Computed values

crystal; space group; system; method; remark; result
amorphous InGaZnO_x (In/Ga/Zn molar ratio 2/1/1); -; "H atom (neighbours Ga at 1.78 Å (which has 2 O), Zn at 1.80 Å (3 O), In at 2.23 Å (5 O); nearest O at 2.67 and 2.79 Å) at an O vacancy holding one H (charge 0; as H on metal; the missing O was bonded to 1 In, 1 Ga and 1 Zn; nearest metals Zn at 2.0 Å, Ga at 2.2 Å, In at 2.2 Å, Ga at 3.0 Å and Zn at 3.5 Å)"; HSE06 on r2SCAN geometries; "a learned potential made the glass; the structure isn't a minimum in HSE06; it may ionize in a larger cell; this form is never the stable one in HSE06"; s-projected atomic spin population (PAW sphere) 0.021 electrons
aqueous-phase [Cu(C2H3N3)2(H2O)]+; -; "T-shaped, singlet, ligand bound by 2 ring N, protonated at ring N ×2; ligand, in any protonation state: 1,2,4-triazole"; B3LYP-D4/C-PCM with 12 explicit outer waters; -; "mean coordination bond length ⟨Cu–N(ring)⟩ 1.921 angstrom; mean Cu–O(aqua) distance 2.366 angstrom; H-bond count with outer waters (solute as donor) 3; no. of H-bonds accepted from outer H₂O 2"
Σ15 (5-12)[11-2] symmetric tilt grain boundary in rock-salt TiN; -; -; GGA-PBEsol; not checked against measurements; GBE (grain boundary energy) 2.783 J/m2
aluminum (Al); Fm-3m; (111) cleavage with Co replacing Al atoms at the fracture plane, 3.63 Co atoms/nm² (1 per 4 primitive surface cells), charge-neutral supercell, cleaved between atomic layers 2.30 Å apart; r²SCAN; not checked against measurements; "change in work of separation per Co solute atom vs. the undoped crystal, without surface relaxation 0.45 eV; theoretical cohesive strength for rigid-block separation 15.9 GPa; relative change in cohesive strength (peak traction) vs. the pure crystal 16.8 %"
W_In-H complex near the a-Al2O3/a-In3GaZn2O8 interface; -; at a depth of 0.3 Å in amorphous In3GaZn2O8 from interface 1; r²SCAN; "one site in one model; not checked against measurements"; defect passivation energy, H2 molecule reference, mid-gap Fermi level of amorphous In3GaZn2O8 (negative = energy released) -0.40 eV
solution equilibrium [TiOF4]^2- + HF <=> [TiF5(OH)]^2- with water as the solvent; -; -; PBE0-D3(BJ)/SMD//B3LYP-D4 with no outer waters; not checked against measurements, and ωB97M-V/SMD's mean absolute error on binding constants is 8.1 log units; log10(Keq) at T = 25 °C 8.2
one Cl-for-Si substitution 1.5 Å deep in IrSi(011) with Si termination; -; crystal axes b, a, c in order of increasing length; RPBE on rescaled rev-vdW-DF2 geometries; "the same calculation in rev-vdW-DF2 missed its lab check on pure metals; metastable, as the impurity lies over 1 eV lower away from the site; reference state: a whole plane shifted sideways, so it may depend on the slab's size"; seg. energy (ref. like site at depth 4.5 Å, negative favors this site) -0.11 eV
amorphous InGaZnO4; -; "O atom (bonded to 1 In, 1 Ga and 2 Zn; 3.92 Å from the defect) at an O vacancy holding one H (charge -1; as H on metal; the missing O was bonded to 1 In, 1 Ga and 2 Zn; nearest metals Ga at 1.7 Å, Zn at 2.0 Å, Zn at 2.4 Å, In at 3.1 Å and Ga at 3.2 Å)"; HSE06 on r2SCAN geometries; "such values missed their lab check; a learned potential made the glass; it may ionize in a larger cell; metals trap two of the electrons, and in HSE06 such forms are almost never as stable as charge +1"; ¹⁷O quadrupole coupling constant (C_Q) 3.57 MHz
H_O in a-InZnO (In:Zn = 1:5); -; Fermi level at Ec, μ referenced to ½E[O2] and ½E[H2]; DD-PBE0; "a learned potential made the glass; not checked against measurements"; site-to-site variation (standard deviation) of ΔHf for the defect with charge +1 0.34 eV
HexSH adsorbed on bare W(110); -; not dissociated, surface concentration 0.88E14 cm-2; rev-vdW-DF2; at best metastable, as a reacted form is lower in r2SCAN+rVV10; length of the shortest adsorbate-to-surface S-W bond 2.44 angstrom
non-crystalline Si3N4 with 4.3 surface NH2 and 4.3 surface NH per square nanometer; -; "reaction N-H* + HfI4 → N-HfI3* + HI at a full inhibitor layer of acetic acid (bound by AcOH + NH2* → C2H3O2* + NH3; 4.3 per nm²), less one molecule per cell,, surface cell area 1.16 nm²"; optB88-vdW//r2SCAN+rVV10; "not checked against measurements; its edge-sharing tetrahedra may be unusually reactive; one patch of a glass that a learned potential made; the slab has a lower form"; "ETS relative to the separated reactants -0.16 eV; transition-state energy relative to the adsorbed state 1.61 eV; change in transition-state energy on inhibition, inhibited minus uninhibited, most favourable site on each surface 1.17 eV; ΔE, separated reactants → separated products -0.62 eV"
gas-phase dissociation Nb(NtBu)H⁻ → NbH⁻ + NtBu; -; -; ωB97M-V//ωB97X-D3(BJ); "not checked against measurements; a ground state's spin is unsure"; ΔE_diss(0 K) 5.36 eV
arsenic triselenide (As2Se3); C2/m; B on the As site, 4i site, CN = 6 (Se), mean d = 2.69 Å; r2SCAN+rVV10 with HSE06 band edges; "a further charge may be stable; a charge may not be stable; this method missed its lab check"; "maximum stable charge state 0.00 e; minimum stable charge state -2 e"
attack of water on Si(OH)3-OGa(OH)2(H2O) (a cluster representing gallium silicate) that breaks the Si–O bond in aqueous solution; -; neat H₂O, 3 added explicit H₂O, associative route other than the lowest-lying one located; ωB97M-V/SMD//B3LYP-D4; "this method missed its lab check; the metal has fewer neighbors than in many solids, so may react far more easily than its film; the metal may hold too few waters; forms with a further bridge, which can be much lower, were left out"; activation free energy at 25 °C (largest rise from the reactants or any earlier minimum) 77.9 kJ mol⁻¹
zinc-blende SiGe; F-43m; interstitial H, an ordered alloy, charge 0, spin 1/2, about C3v symmetry, nucleus: Si with 4 Ge at 2.40 to 2.41 Å and 1 H at 2.54 Å, 5.92 Å from the atom with the most spin, mean of 3 alike; HSE; "this charge is never the stable one; probably depends on the cell's size; sensitive to the k-mesh; the isotropic part lacks core polarization"; "isotropic hyperfine constant a(²⁹Si) -0.55 MHz; axial spin-dipolar term b of the ²⁹Si A-tensor (A∥ = a_iso + 2b) -2.49 MHz"
α-alumina; -; complex formed by an O interstitial and C on the Al site, charge +1, C1 symmetry, local vibrational mode: the 4th highest of 4; r²SCAN; -; vibration angle of the defect's O atom with respect to the c-axis 72 deg
clean Ru(0001) surface; -; "reaction Al(iBu)3 → C12H26Al* + H* (by C-H scission; Al(iBu)3 = triisobutylaluminium), surface cell area 1.57 nm²"; RPBE//r2SCAN+rVV10; not checked against measurements; E(adsorbed products) − E(separated reactants), with the surface annealed 0.32 eV
3-monolayer WSe2 film with AbA–BcB–CaC stacking order; -; stacking listed bottom to top, anions in uppercase, under an out-of-plane electric field D/ε0, positive pointing up, fixed atomic positions, step = top minus bottom vacuum potential, excluding the drop of the applied field itself; rev-vdW-DF2; not checked against measurements; potential step at an applied field of 2 V/nm 3295.9 mV
amorphous InGaZnO_x (In/Ga/Zn molar ratio 5/1/3); -; "Ga atom (neighbours O at 1.77, 1.86, 1.87 and 1.88 Å; nearest metal Zn at 3.03 Å), defect-free, melt-quenched sample 2"; r²SCAN; "not checked against measurements; a learned potential made the glass"; initial-state contribution to the Ga 1s binding energy shift from the average over Ga atoms in the defect-free film 0.01 eV
the gas-phase dissociation SiMe(NEt2) → Si(NEt2) + CH3; -; -; r2SCAN-D4//ωB97X-D3(BJ); not checked against measurements; BDE(0 K) 2.81 eV
Si-terminated TaSi2(10-12) with an adsorbed Cl atom; -; -; rev-vdW-DF2; -; "adsorption zero-point energy difference, adsorbed minus free state 0.03 eV; net Bader charge of the adsorbate -0.70 e; work function change upon adsorption at one adsorbate per 1.53 nm² -0.08 eV; maximum harmonic vibrational wavenumber of the adsorbate 262 cm-1"
the gas-phase ion-pair formation e⁻ + AsOF3 → AsOF2⁺ + F⁻ + e⁻; -; -; CCSD(T)//ωB97X-D3(BJ); not checked against measurements; 0 K thermochemical threshold energy 11.96 eV
neutral Cs atom interacting with a neutral W atom in vacuum; -; lowest electronic state found, relative to the separated-atom limit; scalar-relativistic LDA; not checked against measurements; "potential energy of interaction with the atoms 0.4 Å apart 8591.8 eV; potential energy of interaction with the atoms 0.45 Å apart 5943.2 eV; potential energy of interaction with the atoms 0.5 Å apart 4256.5 eV; potential energy of interaction with the atoms 0.6 Å apart 2341.9 eV; potential energy of interaction with the atoms 0.7 Å apart 1344.9 eV; potential energy of interaction with the atoms 0.8 Å apart 798.4 eV"
CHCHCH(ads) on Rh(211); -; -; RPBE//rev-vdW-DF2; the same calculation in rev-vdW-DF2 missed its lab check; ΔE_form (ref. CH4(g) and H2(g)) 3.67 eV
Mn at the Σ5 (210)[001] symmetric tilt grain boundary in bcc Mo; -; substituting for Mo, 1.13 solute atoms per nm²; r2SCAN + Landauer transport; "this method missed its lab check on pure metals' clean boundaries; what a magnetic solute adds depends strongly on the functional; the functionals differ on the solute's moment; may not be converged"; "excess specific resistance relative to the clean boundary -0.028 fΩ m²; specific resistance (resistance × area) 0.918 fΩ m²; average probability of electron reflection 52.7 %; specific Landauer conductance (per unit area) 0.5736 ×10¹⁵ S/m²"
hydroxylated monoclinic ZrO2(-111), with 4.5 bridging OH per nm²; -; "surface O atom (bonded to H and Zr, and to Si of the adsorbate; 0.9 Å above the adsorbate-free surface's top heavy atom) beside reacted SiHCl3 (split into Cl2HSi (on O and Zr) and Cl (on Zr)), coverage 0.75 per nm²"; HSE06 ΔSCF on r2SCAN+rVV10 geometries; "its lab check passed, but had no case like this; other products may be lower"; "O 1s BE (vs. E_vac of the adsorbate-free surface, one-point calibration to experiment) 537.28 eV; O 1s CLS relative to the substrate component 2.64 eV"
an extra Cu atom in fluorosilicate glass (SiOF) with 7% F; -; charge 0, mean over cells' lowest sites; r²SCAN; the glass is a bond-switching model; "Bader charge on the Cu atom 0.11 e; net spin magnetization 1 Bohr magnetons"
reaction 2 Al(CH3CH(CH2)CH3)3(g) + Ni(acac)2(g) → Ni(s) + 2 Al(CH3CH(CH2)CH3)2(acac)(g) + 2 CH3C(CH2)CH3(g) + H2(g); -; acac: acetylacetonate; optB88-vdW//rev-vdW-DF2; this method missed its lab check, putting depositions too far uphill; "E_elec(products) − E_elec(reactants) -3.14 eV; Gibbs reaction energy at 200 °C, all gases at 1 bar each -4.70 eV; Gibbs reaction energy at 300 °C, all gases at 1 bar each -4.98 eV; Gibbs reaction energy at 400 °C, all gases at 1 bar each -5.25 eV"
Mg-substituted wurtzite BeO (16.7% cation-site substitution); -; cell and ions relaxed to zero stress, single Be40Mg8O48 SQS cell; r2SCAN+rVV10; -; "average Born effective charge of Be perpendicular to the c axis 1.82 e; average Born effective charge of Be along the c axis 1.86 e; average Born effective charge of Mg perpendicular to the c axis 1.89 e; average Born effective charge of Mg along the c axis 2.03 e; average Born effective charge of O perpendicular to the c axis -1.83 e; average Born effective charge of O along the c axis -1.89 e"
tetragonal germanium dioxide; -; vacancy on the Ge sublattice, charge 0, spin 1, about Cs symmetry, nucleus: O with 1 O at 1.23 Å, part of the defect and with the most spin; HSE; "a lower, rearranged state exists; the state is in doubt; the ground state is unsure"; "¹⁷O A-tensor eigenvalue of smallest magnitude 59.9 MHz; intermediate-magnitude principal value of the ¹⁷O hyperfine tensor -114 MHz; principal component of A(¹⁷O) with the largest absolute value -115 MHz; core-polarisation term of the isotropic ¹⁷O HFCC 96.2 MHz"
bare CoSi2(111), ending in a Si-Co-Si trilayer; -; Cl atom (bonded to Si of the surface) of reacted ClF3 (split into Cl (on Si) and 3 × F (on Si)), coverage 0.91 per nm²; r2SCAN ΔSCF on r2SCAN+rVV10 geometries; "its lab check passed, but had no case like this; other products may be lower"; Cl 2p3/2 core-electron binding energy (CEBE) from EF on a scale anchored to one measured line 198.58 eV
lutetium-doped Hf0.5Zr0.5O2 in the polar Pca2_1 phase, Lu on 6.25% of cation sites with compensating V_O on 1.56% of O sites; -; coherently strained (001) film, 0% biaxial, disorder represented by one Hf15Zr15Lu2O63 quasirandom cell, single ferroelectric domain, 1-axis long, 3-axis parallel to the fluorite-referenced polarization; r2SCAN+rVV10; -; "e33 (clamped-ion) 0.60 C/m²; e33, ionic part -1.94 C/m²; clamped-ion component C33 of the elastic tensor 432 GPa"